| formula | symmetry | system | functional | remark | substitutional energy [eV] |
|---|---|---|---|---|---|
| H6AlO4I | C2/c | Si substituting for Al, 1 in 4 | PBEsol | - | 4.11 |
| Ag4Zn5 | I4/mmm | Au substituting for Zn (next to 4 Ag and 8 Zn), 1 in 15 | HSE06 | - | -0.26 |
| HfBa2Se4 | No. 11 | lutetium-on-hafnium substitution (Lu_Hf), site fraction 1/4 | PET-OMat-S (machine-learned potential) | - | 0.35 |
| ordered Zr0.5Ti1.5Ru | No. 123 | tungsten-on-titanium substitution (W_Ti) (13-fold site), site fraction 1/12 | SCAN | doubtful: it includes the strain energy of another functional's geometry | 1.09 |
| ordered Ga0.25Al0.75As0.5Sb0.5 | No. 115 | tin-on-gallium substitution (Sn_Ga), site fraction 1/4 | PBEsol | - | 1.11 |
| YCuBC | P4/nmm | Mn substituting for Cu, 1 in 8 | LDA | doubtful: it includes the strain energy of another functional's geometry | 0.00 |
| WTa5C6 | No. 12 | nitrogen-on-carbon substitution (N_C) (next to 4 Ta and 2 W), site fraction 1/18 | PBEsol | doubtful | -0.94 |
| CsRbAuP | P21/m | K substituting for Rb, 1 in 8 | SevenNet-l3i5+D3(BJ) (machine-learned potential) | - | -0.04 |